Calculated properties

crystal; space group; theory; result; expt.
AsRu4SiV2; P4/mmm; r2SCAN; bulk modulus B 253 GPa; -
I2N4Zn7; F-43m; PBE; formation enthalpy 0.0 eV per atom; -
cobaltous chloride (CoCl2); P42/nmc; r2SCAN+rVV10; "largest local moment 2.45 μ_B; μ0M 0.00 T; energy by which FM order is favored over the best competing order -42 meV per magnetic atom"; CoCl2 (rhombohedral, R-3m): ordered moment 3.1 μB (for Co, neutron diffraction)
RhTeF; P63/mmc; r2SCAN+rVV10; net magnetization 0.0 μB/atom; -